First-principles data

1. BiCuPtS3 [P2_12_12_1]: the study of doping limits (r²SCAN, against HSE06's band edges) E_CBM − E_pin for n-type doping -0.13 eV, p-type doping limit above the VBM -0.39 eV